At the HSE06-D3(BJ)//r2SCAN+rVV10 level, the reaction C4H12NOSi* + H* → C4H13NOSi at a full inhibitor layer of bis(dimethylamino)dimethylsilane (bound by SiMe2(NMe2)2 + H* → SiC4H12N* + C2H7N; 2.1 per nm²) on amorphous SiO₂ surface with an OH density of 4.1 nm⁻² (1.45 nm² supercell) (remark: r2SCAN+rVV10 missed its lab check on layers' densities and losses; a lower path may exist; one patch of a glass that a learned potential made; the products lie above the transition state; the slab has a lower form) shows an activation barrier of 1.65 eV.
At the HSE06-D3(BJ)//r2SCAN+rVV10 level, the etch step (*Si)GeCl3 + Cl(g) → *Si• + GeCl4(g) (Cl• breaking the last Ge-Si back bond, from the Ge side) on Si(111) with one H on each top Si atom (1.15 nm² surface cell) (remark: this method missed its lab check on barriers; its electronic state is in doubt; semilocal DFT tends to lower or remove radicals' barriers; the saddle covers only a later part of the step) shows an activation barrier (from the start of the path) of -0.02 eV and an overall barrier (largest rise from any state to a later one, desorption included) of 0.51 eV.
At the RPBE//r2SCAN+rVV10 level, the reaction Si-H* + SiH3(NiPr2) → Si-SiH3* + HNiPr2 (ligand exchange on a hydrogen-ended surface) on H:Si₀.₅Ge₀.₅(100)-2×1 (two H per dimer, one on each atom) (1.22 nm² surface cell) (remark: not checked against measurements; a higher saddle may lie on the way; one random arrangement of the alloy) shows an activation barrier (from the adsorbed state) of 1.06 eV, a transition-state energy (relative to the separated reactants) of 1.46 eV, a reverse barrier (from an intermediate) of 1.03 eV and an overall barrier (largest rise from any state to a later one, desorption included) of 1.48 eV.
According to rev-vdW-DF2//r2SCAN+rVV10, the reaction Mg(C5H5)2(g) + NH2* → NH(MgC5H5)* + C5H6(g) (exchange with a surface group; the two bonds swap partners) at a surface Ga atom on otherwise H-terminated GaN(0001) (θ_H = 0.75 ML, neighbouring Ga site occupied by H, cell area 1.05 nm²) (remark: not checked against measurements; the surface rearranged as it relaxed) has an activation barrier (from an intermediate) of 1.86 eV, a transition-state energy (relative to the separated reactants) of 0.46 eV and a reverse barrier (from an intermediate) of 1.14 eV.
According to HSE06-D3(BJ)//r2SCAN+rVV10, the reaction Ru(chd)(CO)3 → RuC9H8O3(NH2)* (in which the surface's Si-N bond parts, with what it took from the surface in brackets; Ru(chd)(CO)3 = tricarbonyl(1,3-cyclohexadiene)ruthenium) on amorphous Si₃N₄, surface groups: 4.3 NH₂/nm² + 4.3 NH/nm² (1.16 nm² supercell) (remark: r2SCAN+rVV10 missed its lab check on barriers; its edge-sharing tetrahedra may be unusually reactive; one patch of a glass that a learned potential made; the slab has a lower form) has an activation barrier (from the adsorbed state) of 1.70 eV and a transition-state energy (relative to the separated reactants) of 0.80 eV.
At the r2SCAN+rVV10 level, the reaction O-H* + Hf(NEtMe)4 → O-Hf(NEtMe)3* + HNEtMe (Hf(NEtMe)4 = tetrakis(ethylmethylamido)hafnium) at a full inhibitor layer of acetylacetone (enol) (bound by Hacac + OH* → C5H7O2* + H2O; 3.3 per nm²) on amorphous HfO₂ surface with an OH density of 6.7 nm⁻² (1.19 nm² supercell) (remark: not checked against measurements; a surface atom is drawn up, over an unknown barrier; an unconfirmed saddle; crowded by its periodic images; one patch of a glass that a learned potential made) shows an activation barrier (from the adsorbed state) of 1.98 eV.
At the r2SCAN+rVV10 level, the ligand transfer O* + SiF4 → O-SiF3* + F*, which hands F to a top Al atom (originally bonded to 3 O) on pristine α-Al₂O₃(0001) (1.37 nm² surface cell) (remark: not checked against measurements; the saddle may be that of another motion) shows an activation barrier (from the adsorbed state) of 0.43 eV, a transition-state energy (relative to the separated reactants) of -1.87 eV and a reverse barrier of 1.42 eV.
At the optB88-vdW//r2SCAN+rVV10 level, the reaction [C4H7O]* + Mo(PhEt)2 → [C4H7O]Mo(PhEt)* + PhEt (Mo(PhEt)2 = bis(ethylbenzene)molybdenum) at a full inhibitor layer of butanal (bound by butanal → C4H7O* + ½ H2; 5.6 per nm²) on bare TiN(100) surface (1.78 nm² supercell) (remark: not checked against measurements; a higher saddle may lie on the way; from a constrained structure, not a true saddle; its electronic state is in doubt) shows an activation barrier (from the adsorbed state) of 4.77 eV.